Computed values

Task: estimate the result of a mean-field microkinetic model on r2SCAN+rVV10//rev-vdW-DF2 (worse than guessing on published processes) for thermal atomic layer deposition of Co on Co(0001) from Co₂(CO)₈ and (CH₃)₂NNH₂, with Co₂(CO)₈ dosed first (doses: 10 Pa for 2 s then 100 Pa for 10 s, with 5 s purges) (remark: this model missed its lab check; the model has no sink for the precursor's carbon, so any that stays limits growth; saturation is unsure, as dense layers rebuild the surface; unlimited, CVD-like growth from an endless supply of gas, with solid CoN (which is unstable to its elements at 300 °C, and so stands for an impure film) favoured; not yet steady).
Answer: net Co loading per cycle at T = 100 °C 5.8 atoms/nm²